First-principles data

We ran r2SCAN+rVV10 on trigonal LaIrI (No. 164) and found that its barrier height for layer gliding is 1.29 meV/Å^2 and its sliding barrier ΔE_slide (larger value if there are two inequivalent gaps) is 1.29 meV/Å^2.
We ran vdW-DF-cx on 2H-niobium diselenide and found that its barrier height for layer gliding is 4.35 meV/Å^2 and its sliding barrier ΔE_slide (larger value if there are two inequivalent gaps) is 4.35 meV/Å^2.
We ran r2SCAN+rVV10 on Ta2BSe2 (P-3m1) and found that its barrier height for layer gliding is 1.51 meV/Å^2 and its sliding barrier ΔE_slide (larger value if there are two inequivalent gaps) is 1.51 meV/Å^2.
We ran r2SCAN+rVV10 on NbTeSCl2 (Cm) and found that its barrier height for layer gliding is 4.18 meV/Å^2.